First-principles data

When a Si atom (in C8H20N2Si; bonded to 2 N, and to O and 2 Ru of the surface) of reacted SiH2(NEt2)2 (split into C8H20N2Si (on O and Ru) and 2 × H (on Ru)) on Ru(0001), with a quarter layer of O in hcp hollows (2×2) (coverage 0.57 per nm²) is calculated with PBEsol ΔSCF on r2SCAN+rVV10 geometries (remark: its lab check passed, but had no case like this; other products may be lower), the BE(Si 2p3/2) relative to the Fermi edge with single-line experimental calibration is 100.73 eV. When gaseous Hf(iPr)(NMe2)3 (name: tris(dimethylamido)(isopropyl)hafnium) is calculated with binary-encounter-Bethe (BEB) theory on Hartree-Fock orbitals with an ωB97M-V threshold (remark: not checked against measurements), the total electron ionization cross section at 50 eV is 33.5 Å², the total electron ionization cross section at 70 eV is 35.7 Å², the total electron ionization cross section at 100 eV is 34.8 Å², the total electron ionization cross section at 200 eV is 27.7 Å², the total electron ionization cross section at 500 eV is 16.3 Å² and the total electron ionization cross section at 1000 eV is 9.86 Å². When vacancy-assisted Ag migration in Mo<sub>3</sub>Si (trimolybdenum silicide) (Pm-3n) (on the Mo sublattice, in a pair with one Mo vacancy) is calculated with optB86b-vdW on r2SCAN geometries (remark: not checked against measurements; an upper bound; activation energies built on it missed their lab check), the diffusion barrier along [010] is 3.22 eV, the upper-bound activation energy for migration in three dimensions is 3.49 eV and the highest saddle-point energy for solute jumps, relative to the most stable solute–vacancy pair is 1.80 eV. We ran LAK on r2SCAN geometries on Al-doped wurtzite CdS (P6₃mc) with Al on 2.78% of the Cd sites (5.5×10²⁰ cm⁻³) (periodically repeated neutral impurity, at the pure host's r2SCAN+rVV10 lattice constants, SOC not included) (remark: not checked against measurements) and found that its penetration of the Fermi level into the rigid conduction band of the undoped host filled with as many electrons is 0.887 eV and its density of states at the Fermi energy for a rigid-band model of the pristine host with equal electron density is 1.3e+21 per eV per cm³. When an In atom (with a share of the trapped electrons; neighbours O at 2.14, 2.15 and 2.35 Å; nearest metal Zn at 2.71 Å; 3.26 Å from the defect) at interstitial H (charge -1; as a hydroxyl; nearest metals Ga at 2.3 Å, Zn at 2.4 Å, In at 2.9 Å, Zn at 3.1 Å and In at 3.3 Å) in amorphous phase of In-Ga-Zn-O with 2:1:2 cation stoichiometry is calculated with r2SCAN ΔSCF (remark: not checked against measurements; a learned potential made the glass; the structure isn't a minimum in HSE06; metals trap two of the electrons, and in HSE06 such forms are almost never as stable as charge +1; includes a lasting rearrangement of the glass; without the cell's charged background, about 0.2 eV higher per unit of positive charge), the ΔE<sub>B</sub>(In 3d) with respect to the pristine-film In average is -0.31 eV. We ran rev-vdW-DF2 on the reaction AlH(N(CH3)2)2* → Al(N(CH3)2)2* + H* on Al-terminated Ni2Al3(10-11) and found that its stretched Al-H bond length in the TS geometry (bond breaking) is 2.90 Å, its ν<sub>imag</sub> of the transition state (magnitude, slab frozen) is 477 cm^-1, its transition-state net Bader charge of the adsorbate is -1.81 e and its ZPE difference between transition state and initial state is -0.07 eV. When a ferroelectric Pca2_1 Hf<sub>0.5</sub>Zr<sub>0.5</sub>O<sub>2</sub>(001) film sandwiched between Mo(110) electrodes under short-circuit conditions (8 cation planes thick, ordered alloy, bcc Mo strained to fit the film, abrupt single-domain model, polarization counted from cubic fluorite, with 1 O removed for each outermost cation at its top interface, at the bottom electrode) is calculated with PBEsol on r2SCAN+rVV10 geometries (remark: the same calculation in r2SCAN+rVV10 missed its lab check; includes any change in the interface's bonding), the electron barrier change ΔΦ<sub>n</sub> upon polarization switching (away from the electrode minus toward it) is -0.21 eV. We ran DFT-r2SCAN on the P–Mg complex (P<sub>In</sub>–Mg<sub>In</sub>) in zinc-blende indium monophosphide (F-43m) (charge 0, C1 symmetry, local vibrational mode: the 3rd highest of 12 found about its light atoms) (remark: further local modes may be missing; less sure, as it changed much with one k-point; may lie within the host's longitudinal optical band) and found that its fractional contribution of the defect's phosphorus atom to the kinetic energy of the mode is 0.28, its fractional contribution of the defect's magnesium atom to the kinetic energy of the mode is 0.16, its modal kinetic energy fraction (one P at 2.30 Å from the defect P) is 0.10, its greater of the fractional contributions to the mode kinetic energy from the 2 P neighbours 2.51 Å away from the Mg of the defect is 0.07, its modal kinetic energy fraction (one P at 2.25 Å from the defect P) is 0.07 and its modal kinetic energy fraction (one P at 2.31 Å from the defect P) is 0.07.